Calculated properties

At the rev-vdW-DF2//r²SCAN+rVV10 level, the reaction CH3(g) + H* → CH4(g) (abstraction by a radical) at a surface Si atom on H-terminated Si(001)-(2×1) (2.36 nm² cell) (remark: r2SCAN+rVV10 missed its lab check on barriers) shows an E(TS) − E(adsorbed reactants) of 0.02 eV, a ΔETS (vs. separated reactants) of -0.12 eV, an activation barrier for the reverse reaction, starting from the adsorbed products of 1.32 eV and an overall barrier for reaction and desorption, taken as the largest uphill energy difference from any earlier to any later state of 0.14 eV.
According to RPBE, grain boundary diffusion of W along the Σ3(111)[1-10] symmetric tilt boundary of fcc Rh (remark: the same calculation in r2SCAN missed its lab check) has an excess energy of W on a substitutional site over the most favorable W configuration there of 0.00 eV and a ΔE(W_Rh–V_Rh) vs. the lowest-energy W configuration there of 1.38 eV.